First-principles data

| Crystal | Symmetry | Case | Method | Remark | Top optical phonon [cm⁻¹] |
|---|---|---|---|---|---|
| MgB$_{2}$SeS$_{3}$ | No. 8 | ε$_{biax}$ = +2.25% in the (100) plane | DFT (r2SCAN) | without LO-TO splitting | 754 |
| vanadium diselenide | No. 160 | - | rVV10 | without LO-TO splitting | 317 |